DFT results

With transition-state theory on HSE06-D3(BJ)//r²SCAN+rVV10 (no better than guessing on published processes), we obtain for the initial uptake of BCl3 with no inhibitor on bare Si(100), with buckled dimers (p(2×2)) versus dried amorphous SiO2, with strained, exposed Si and 1.4 free OH per nm² (precursor partial pressure 10 Pa) (remark: r2SCAN+rVV10 missed its lab check on sticking probabilities; first steps on ideal surfaces, not a film's selectivity; one patch of a glass that a learned potential made; the slab has a lower form; this approach missed its lab check on selectivity; uptake on bare Si may be too high) a log10 of the uptake rate on bare Si over that on dried SiO2 (400 °C) of 2.5.